Calculated properties

- rhombohedral Cs$_{2}$Sn$_{2}$O$_{3}$ (space group R-3m): HSE theoretical smallest direct gap 1.58 eV
- orthorhombic RbBa$_{2}$LuS$_{4}$ (space group Cmmm): r2SCAN+rVV10 static k value 12.8
- monoclinic Zn$_{2}$Pt$_{3}$O$_{8}$ (space group C2/m), temperature: 300: Boltzmann equation in PET-MAD, on a structure that the potential relaxed and DFT didn't isotropic average of the lattice thermal conductivity κ$_{l}$ at room temperature from MLP-based BTE calculations 31.08 W m⁻¹ K⁻¹, largest principal value of the lattice thermal conductivity tensor at room temperature (machine learning interatomic potential, phonon BTE) 44.68 W m⁻¹ K⁻¹, κ$_{L}$ along the lowest-κ direction at room temperature (MLIP, BTE) 8.59 W m⁻¹ K⁻¹, ratio of largest to smallest principal lattice thermal conductivity at room temperature from the phonon Boltzmann equation with a machine-learnt potential 5.20, mean phonon thermal conductivity κ$_{ph}$ at room temperature for isotopically pure material (Boltzmann transport, machine-learned force field) 31.70 W m⁻¹ K⁻¹, MLIP-BTE average phonon linewidth normalized by frequency at room temperature 0.8 %
- tetragonal Na$_{2}$MgSiS$_{4}$ (space group I-42m): r²SCAN total magnetic moment per atom 0.00 μB per atom
- monoclinic LaSbO$_{4}$ (space group C2/c): r²SCAN mean atomic volume 13.4 Å³/atom
- cubic ZrAuIn (space group F-43m): r²SCAN mean atomic volume 22.5 Å³/atom
- half-Heusler LiZnAs: r²SCAN E$_{form}$ -0.63 eV atom⁻¹
- CeThN2Te (space group P4/nmm): r²SCAN mean atomic volume 21.3 Å³/atom
- monoclinic LiBrCl$_{2}$ (space group C2/m): r2SCAN+rVV10 E$_{form}$ -1.10 eV atom⁻¹
- HfSiTe (space group P4/nmm): PBEsol with the coupling to phonons Sommerfeld coefficient 1.61 mJ/(mol K²)
- orthorhombic CuVO$_{2}$F$_{2}$ (space group Cmcm): r2SCAN+rVV10 crystallographic density D$_{x}$ 4.80 g/cm3, energy relative to competing phases 23 meV per atom, energy of cohesion 5.03 eV atom⁻¹
- orthorhombic BaRu$_{2}$Sn$_{2}$ (space group Fddd): r²SCAN crystallographic density D$_{x}$ 7.59 g/cm3, energy relative to competing phases 150 meV per atom, energy of cohesion 4.50 eV atom⁻¹, density of states at the Fermi level 0.12 per eV per atom